Computed values

compound & symmetry & system & method & remark & result \\
\hline
Cu2ZnSiS4 & Pmn21 & +2.25% uniaxial strain along [001], other dimensions held & AM05 & - & E(ε) − E(0) 4.769 meV atom⁻¹; uniaxial tensile stress (negative in compression) 3.740 GPa \\
tetragonal Co$_{2}$HfGa & P4/mmm, tetragonal & (001) biaxial strain, ε = +1.5% & r2SCAN-L & doubtful & E(ε) − E(0) 3.197 meV atom⁻¹ \\
tetragonal CdZnSnSe$_{4}$ & I-4, tetragonal & (001) biaxial strain, ε = +1% & PBEsol+D3(BJ) & - & E(ε) − E(0) 0.703 meV atom⁻¹; mean biaxial stress (tension positive) 0.451 GPa \\
monoclinic Cd$_{3}$ZnSe$_{3}$Te & Cm, monoclinic & +1.5% uniaxial deformation along [100], cell otherwise fixed & Stillinger-Weber (force field) & - & E(ε) − E(0) 1.840 meV atom⁻¹; uniaxial tensile stress (negative in compression) 1.390 GPa \\